Simulation summary

We ran PBEsol on rhombohedral Sc2In2AlN5 (space group R3m, No. 160) (uniaxial ε_[0001] = -2.25%, ε_⊥ = 0) and found that its hole eff. mass (directional harmonic avg.) is 0.611 m0, its strain energy E_s is 7.764 meV atom⁻¹ and its axial stress under uniaxial loading (tensile positive) is -9.680 GPa.

When orthorhombic ZrP2S6 (space group Fdd2, No. 43) (-1.2% biaxial strain parallel to (100)) is calculated with PBE, the hole eff. mass (directional harmonic avg.) is 1.532 m0.

We ran PBE+D3 on monoclinic GaLuO3 (space group Cm, No. 8) (remark: doubtful: the cells may differ in a second way, such as a distortion that only some of them made, so their differences needn't come from the stated change) and found that its hole eff. mass (directional harmonic avg.) is 3.098 m0.

We ran PBEsol on monoclinic GeSi2N4 (space group Cc, No. 9) (-0.75% biaxial strain parallel to (001)) (remark: doubtful) and found that its hole eff. mass (directional harmonic avg.) is 1.374 m0.

We ran PBEsol on monoclinic SnZn2O3 (space group Cm, No. 8) (remark: doubtful) and found that its hole eff. mass (directional harmonic avg.) is 4.364 m0.

We ran PBE on CsInClBr (space group P4mm) (remark: doubtful) and found that its hole eff. mass (directional harmonic avg.) is 1.306 m0.

We ran PBE on tetragonal CaSnZr2O6 (space group P4/mmm, No. 123) (remark: doubtful) and found that its hole eff. mass (directional harmonic avg.) is 1.594 m0.

We ran r2SCAN+D3(BJ) on monoclinic Y2Bi2Se3Te3 (space group Cm, No. 8) (-4.5% biaxial strain parallel to (100)) and found that its hole eff. mass (directional harmonic avg.) is 0.506 m0, its strain energy E_s is 36.72 meV atom⁻¹ and its mean in-plane stress σ_∥ (positive = tensile) is -4.367 GPa.

When rhombohedral Sb2SSeTe (space group R3m, No. 160) (biaxially strained by +1.5% in the (0001) plane, cell otherwise fixed) is calculated with LDA, the hole eff. mass (directional harmonic avg.) is 0.219 m0.

When cubic Ag4OS (space group P-43m, No. 215) is calculated with PBE+U, the hole eff. mass (directional harmonic avg.) is 0.530 m0.

When CaMgPI (space group R3m) is calculated with PBE+D3(BJ), the hole eff. mass (directional harmonic avg.) is 0.585 m0.

We ran r2SCAN+rVV10 on trigonal PbCdSe2 (space group P3m1, No. 156) and found that its hole eff. mass (directional harmonic avg.) is 0.640 m0.